Computed values

Hf2ZrNiSi4 [Pmm2] | PBEsol+DMFT | largest lasting moment of a d shell in the paramagnet 0.000 μB | largest instantaneous moment of a d shell 0.970 μB | mass enhancement of the quasiparticles 1.021